{"compound": "(0001) face of bare cobalt", "system": "ordered monolayer of the sulfonic acid C8H18O3S (R-SO3H → RSO3* + ½ H2, R = octyl), molecular coverage 4.76 nm⁻², 1 per periodic cell", "method": "rev-vdW-DF2", "remark": "not checked against measurements; uncertain by about 0.2 μB", "adsorption-induced change in the spin magnetic moment of the ferromagnetic slab [μB per molecule]": 0.1}